Calculated properties

WFe$_2$ [P6$_3$/mmc] by DFT-PBE -> formation energy -0.04 eV/atom
KCoAsO$_4$ [R$\bar{3}$] by r²SCAN+U+rVV10 -> formation energy -1.67 eV/atom
K$_2$P$_4$O$_{11}$ [C2] by DFT (r2SCAN) -> formation energy -2.31 eV/atom
CsLiF$_2$ [C2/c] by DFT-PBE -> formation energy -2.80 eV/atom
TiBrF$_3$ [P4/mmm] by r²SCAN+rVV10 -> formation energy -3.02 eV/atom
RbCuMoS$_4$ [I$\bar{4}$] by DFT (r2SCAN) -> formation energy -0.87 eV/atom
KCu$_3$V$_4$O$_{12}$ [Im$\bar{3}$] by DFT (r2SCAN) -> formation energy -2.00 eV/atom
FeThI$_5$Br [P1] by r²SCAN+U -> formation energy -1.08 eV/atom
MgMn$_2$Ru [F$\bar{4}$3m] by DFT (r2SCAN) -> formation energy -0.04 eV/atom
Mn5FeSi2 [P-4m2] by DFT (r2SCAN) -> formation energy -0.25 eV/atom
YScS3 [Pnma] by r²SCAN+rVV10 -> formation energy -2.33 eV/atom
Ba$_4$Co$_2$O$_3$(PO$_4$)$_2$ [R$\bar{3}$m] by r²SCAN+U -> formation energy -2.73 eV/atom
Cs$_2$TiP$_2$ [Ibam] by DFT-PBE -> formation energy -0.68 eV/atom
AgTaCl6 [R-3] by DFT (r2SCAN) -> formation energy -1.36 eV/atom
Cs2KCrBr6 [P21/c] by DFT-PBE -> formation energy -1.42 eV/atom
MnAu$_4$ [I4/m] by DFT-PBE -> formation energy -0.07 eV/atom